Within DFT (r2SCAN), trigonal Pd2Rh2Ni [#164] is found to have a number of electrons in occupied 3d states per Ni atom of 8.7, a mean energy of the filled nickel 3d states measured from the Fermi level of -2.32 eV, a number of electrons in occupied 4d states per Rh atom of 8.1, a mean energy of the filled rhodium 4d states measured from the Fermi level of -2.90 eV, a number of electrons in occupied 4d states per Pd atom of 9.3 and a mean energy of the filled palladium 4d states measured from the Fermi level of -3.10 eV. Within r2SCAN+rVV10 shifted to the HSE06 gap, orthorhombic ScMgCsS3 [#63] is found to have a direct optical absorption onset E_onset at 1 μm⁻¹ of 3.54 eV, a calculated blueshift of the absorption onset from the bandgap of 0.24 eV, a direct optical absorption onset E_onset at 10 μm⁻¹ of 3.72 eV, a direct contribution to the absorption coefficient at 589 nm of 0.00 per μm and a η_max of an ideal 0.5 μm thick solar cell (direct transitions only) of 1.0 %. hexagonal Sn2Fe3Ge [#191] was studied in DFT (r2SCAN), where its density of states at the Fermi energy equals 0.45 per eV per atom. monoclinic RhScO3 [#14] was studied in DFT (r2SCAN), where its bandgap pressure coefficient αP equals 13.4 meV/GPa, its calculated slope of Eg versus the natural logarithm of volume equals -2.82 eV, its calculated aV (lowest direct gap) equals -2.96 eV and its bulk modulus B equals 211 GPa. orthorhombic MgSc3C4 [#71] was studied in DFT (r2SCAN), where its electron count per formula unit in the interstitial region equals 0.37. Within DFT (r2SCAN), hexagonal Ag3Sc5 [#193] is found to have a width of the hyperbolic frequency range of 0.00 eV and an average imaginary part of the interband relative permittivity (800–2500 nm) of 37. Within r2SCAN+U+rVV10, YMnInBr6 [P-31c] is found to have a volume per atom of 33.5 Å^3/atom. Within DFT (r2SCAN), rhombohedral Al4GdPr3O12 [#155] is found to have a NV (300 K) of 3.2e+20 cm^-3, a spacing between the uppermost valence band and the next one of like spin of 0.09 eV and a depth of the opposite-spin valence-band top below the VBM of 0.01 eV.